First-principles data

Formula  Space group  Case  Functional  Remark  Magnetic moment [μB/atom]
Ti3Co5  P4/mmm  -  LDA  -  0.55
V9Cr4  R-3m  on the lattice of V9W4  PBEsol  -  0.06
CrVZrN3  P3m1  +1.5% biaxial strain in the (0001) plane  OFR2  doubtful  0.20
RuFe3Al4  P4/mmm  -  PBEsol+SOC  -  0.29
RuCoCuAl  P4mm  +1.5% shear strain between [001] and [110]  PBEsol  -  0.40
FeNi4PdSb  P4/mmm  on the lattice of FePt4PdSb  r2SCAN  doubtful  0.00
Pt4CoAl5  P4/mmm  -  PBEsol  -  0.05
Mn2Zn2N  P4/mmm  on the lattice of Mn2Cu2N  PBEsol  -  1.00
cubic KMnCl3  -  -  PBEsol+SOC  -  0.00
Co3AgAl4  P3m1  on the lattice of Co3CuAl4  r2SCAN+rVV10  -  0.58
VCo5Ga6  Immm  -  PBEsol  -  0.24
Co3AgAl3  I4mm  on the lattice of Co3AgCu3  PBEsol  -  0.46
FeAlO4  I4_1md  -  r2SCAN  -  0.00
PdNi6Co2In3  P3m1  -  r2SCAN  -  0.40
Co2PdSiO4  Fmm2  -  mBEEF  -  0.75
MgMn4S4Te  I-4m2  -  PBEsol  -  1.91